DFT results

Within HSE06, silver hexafluorotitanate (No. 162) is found to have a theoretical largest gap near EF of 4.412 eV and a theoretical energy gap between occupied and unoccupied states of 4.412 eV.

Within DD-PBE0, yttrium replacing titanium (Y_Ti) in anatase (titanium dioxide) (sublattice concentration 1/18) is found to have a theoretical largest gap near EF of 2.536 eV, a theoretical energy gap between occupied and unoccupied states of 0.912 eV, a net μ_spin per cell of 1 Bohr magnetons and a maximum local spin moment of 0.202 Bohr magnetons. Experimentally, undoped TiO2 (anatase, I41/amd) has a band gap of 3.18 eV.

w-boron nitride (No. 186) was studied in HSE06, where its theoretical largest gap near EF equals 6.517 eV and its theoretical energy gap between occupied and unoccupied states equals 6.517 eV. As measured, BN (hexagonal, P63/mmc) has a band gap of 6.4 eV (approximate).

Within r2SCAN0, CGe7 (No. 44) is found to have a theoretical largest gap near EF of 0.579 eV and a theoretical energy gap between occupied and unoccupied states of 0.579 eV.

A neutral selenium monovacancy (V_Se) (site 7 of 7) in SSe7Zn8 (No. 156) (calculated in a cell of 48 atoms) was studied in DD-RSH-CAM, where its theoretical largest gap near EF equals 2.974 eV and its theoretical energy gap between occupied and unoccupied states equals 2.974 eV.

A neutral tellurium monovacancy (V_Te) in Na2O6TeTi (No. 146) (calculated in a cell of 40 atoms) was studied in MS-PBEl, where its theoretical largest gap near EF equals 1.382 eV and its theoretical energy gap between occupied and unoccupied states equals 0.583 eV.

Within HSE06, cadmium replacing scandium (Cd_Sc) (site 3 of 4) in InN6Sc4Y (No. 156) (sublattice concentration 1/12) is found to have a theoretical largest gap near EF of 1.909 eV and a theoretical energy gap between occupied and unoccupied states of 0.000 eV.

A neutral oxygen monovacancy (V_O) (site 4 of 4) in Mg5O8Zn3 (No. 10) (calculated in a cell of 32 atoms) was studied in r2SCAN+D4, where its theoretical largest gap near EF equals 2.121 eV and its theoretical energy gap between occupied and unoccupied states equals 2.121 eV.